{"formula": "ZnTiO3", "sg": "Cmc21", "case": "(110) surface, 11.8 Å film", "expt.": "bulk ZnTiO3 (R-3): band gap 3.06 eV", "xc": "DFT (r2SCAN)", "calculated E_gap [eV]": 3.06}
{"formula": "HgMg3Te4", "sg": "Cm", "xc": "HSEsol", "calculated E_gap [eV]": 1.41}
{"formula": "(100)-oriented MgLaRhSi₂ surface", "sg": "I4̄m2", "case": "6.2 Å thick film", "xc": "hybrid DFT (HSE06)", "calculated E_gap [eV]": 0.00}
{"formula": "Ti₃RuZn₂", "case": "(101)-oriented film, t_film ≈ 9 Å, surface ∥ parent {310}_cubic, outermost Ti → Zr", "xc": "HSE12s", "calculated E_gap [eV]": 0.00}
{"formula": "RbNaCdSe₂", "sg": "Cccm", "xc": "hybrid DFT (HSE06)", "calculated E_gap [eV]": 2.34}
{"formula": "(112̄0)-oriented LiBaAlF₆ surface", "sg": "P312", "case": "5.1 Å thick film", "xc": "DFT (r2SCAN)", "calculated E_gap [eV]": 7.19}
{"formula": "CaNiSb₂", "sg": "P4/nmm", "xc": "hybrid DFT (HSE06)", "calculated E_gap [eV]": 0.00}
{"formula": "(100)-oriented HfGe₂BiO₈ surface", "sg": "I4̄m2", "case": "6.8 Å thick film", "xc": "DFT (r2SCAN)", "calculated E_gap [eV]": 0.00}
{"formula": "KHBr₂", "sg": "I4/mcm", "xc": "hybrid DFT (HSE06)", "calculated E_gap [eV]": 5.53}
{"formula": "HfTiRh₆In₄", "sg": "Amm2", "xc": "DFT (PBEsol)", "calculated E_gap [eV]": 0.00}
{"formula": "(101̄0)-oriented La₂Pd₄InAl surface", "sg": "P3̄m1", "case": "11.7 Å thick film", "xc": "hybrid DFT (HSE06)", "calculated E_gap [eV]": 0.00}
{"formula": "NiCuSn₂", "sg": "P3̄m1", "xc": "OFR2", "calculated E_gap [eV]": 0.00}